Computed values

## rhombohedral Ag2I3 [R-3c]
PBE results
remark: without LO-TO splitting
top zone-centre optical mode: 113 cm⁻¹

## rhombohedral Al2LaO6Y [R32]
PBE results
remark: doubtful
hole eff. mass (directional harmonic avg.): 1.006 m_e

## MgZnF4 [I41/amd]
PBE results
mass per unit volume: 4.298 g/cm3
average nearest-neighbor distance: 2.175 angstrom
cell length a: 5.041 angstrom
unit-cell edge length c: 10.08 angstrom
average Mg-site bond length (8 nearest neighbors): 2.171 angstrom

## monoclinic AlBN4Sc2 [Cm]
rev-vdW-DF2 results
remark: doubtful
me*: 1.02 m_e